When WMo2VTe8 (Pmm2) is calculated with HSE06, the largest spin moment on one atom is 1.760 μB.
We ran r²SCAN on the (010) surface of Sr2CaP4 (Fdd2) (12.8 Å film) and found that its ionization energy is 3.35 eV.
We ran r2SCAN+SOC on WTaS4 (Pmmn, #59) and found that its density of states within about 0.4 eV of the Fermi level is 0.385 states/eV per atom.
We ran r2SCAN+SOC on a (10-11)-oriented hexagonal YSi2 surface (13.1 Å thick film) (remark: doubtful: it includes the strain energy of another functional's geometry) and found that its surface energy is 0.63 J/m2.